Calculated properties

B₃P₂N (P3m1, #156) was studied in HSE06 hybrid DFT, where its calculated smallest direct gap equals 1.993 eV. GaAlSeS (P3m1, #156) (-1% (0001) biaxial strain) was studied in HSE06+D3(BJ), where its calculated smallest direct gap equals 2.996 eV.